First-principles data

crystal & system & functional & remark & result \\
\hline
amorphous SiO2 with 4.1 OH per nm² & band of the antisymmetric C-H stretch of CH2 bonded to C and N (the higher in wavenumber of 2 such; one mode per cell) at the reacting site before the step O-H* + (O)2Hf(NEtMe)2* → (O)3Hf(NEtMe)* + HNEtMe (earlier: Hf(NEtMe)4 binds at O-H and loses NEtMe as HNEtMe, then the grafted group loses NEtMe as HNEtMe to another O-H), 1.5 nm² cell & rev-vdW-DF2 & not checked against measurements; one small patch, and a learned potential made the glass & surface-normal component of the infrared intensity per cell 1.2 km/mol \\
4H-SiC (P63mc) with S on 1.56% of the C sites (7.6×10²⁰ cm⁻³) & periodic array of neutral dopants, site beside 4 Si (hexagonal), at the undoped r2SCAN lattice, site symmetry m, no spin-orbit coupling & TASK on r2SCAN geometries & not checked against measurements; another form is close in energy, and other methods may prefer it & energy shift on doping of the lowest component of the split conduction band minimum -1.056 eV; unfolded spectral weight of the lowest component of the split conduction band minimum 13 %; shift of the second-lowest split CBM level upon doping -0.030 eV; spectral weight (split conduction band edge, 2nd-lowest level) 78 % \\